Calculated properties

Crystal  Symmetry  Method  Computed band gap [eV]  experiment
Ba2TaN3  C2/c  hybrid DFT (HSE06)  3.0  -
YBi3S6  R-3  hybrid DFT (HSE06)  2.3  -
Ag2MgSiSe4  Pc  hybrid DFT (HSE06)  2.3  -
zinc-blende CdSe  F-43m  QSGW  2.1  band gap = 1.7 eV (sphalerite, 300 K, direct)